DFT results

compound  symmetry  case  method  density of states within about 0.4 eV of the Fermi level [states/eV per atom]
Hf4Co2NiPt  P-1  2 + 2 superlattice  r2SCAN  0.693
Ti2Ni3  I4/mmm, tetragonal  -  r2SCAN  0.709
YAgSi  P63/mmc  -  AM05  0.408
Ga4AsPSb2  C2/m, monoclinic  periodic 1/1 multilayer  r²SCAN-L  0.428
Hf3Zr3N2  R32  1 + 1 superlattice  PBEsol  0.727
WPtCu  P4/nmm  -  LDA  0.440
LaZr2Si  Cmcm, orthorhombic  -  HSE06  0.907
InTe  P63/mmc  -  PBEsol  0.320